Calculated properties

| compound | space group | method | volume per atom [Å³ per atom] |
|---|---|---|---|
| Sr2HoVO6 | Fm-3m | PBE+U | 13.7 |